WMnRhIr in #47 was studied in r2SCAN, where its EFG tensor eigenvalue Vzz for Ir equals 5.05 ×10²¹ V/m², its Ir quadrupolar asymmetry parameter ηQ equals 0.70, its magnitude of the Ir quadrupole coupling constant equals 99.7 MHz and its highest NQR transition frequency for Ir equals 53.8 MHz.
Within r2SCAN, NaLa4AuO8 in #65 is found to have an EFG tensor eigenvalue Vzz for Au of 27.9 ×10²¹ V/m² and an Au quadrupolar asymmetry parameter ηQ of 0.01.
Within r2SCAN+rVV10, PtIrTe6 in #148 is found to have an EFG tensor eigenvalue Vzz for Pt of -2.60 ×10²¹ V/m², a Pt quadrupolar asymmetry parameter ηQ of 0.00, an EFG tensor eigenvalue Vzz for Ir of -3.40 ×10²¹ V/m², an Ir quadrupolar asymmetry parameter ηQ of 0.00, a magnitude of the Ir quadrupole coupling constant of 67.2 MHz and a highest NQR transition frequency for Ir of 33.6 MHz.
Within r2SCAN, LaPdAuZn in #160 is found to have an EFG tensor eigenvalue Vzz for Au of 20.9 ×10²¹ V/m², an Au quadrupolar asymmetry parameter ηQ of 0.00, a magnitude of the Au quadrupole coupling constant of 276 MHz and a highest NQR transition frequency for Au of 138 MHz.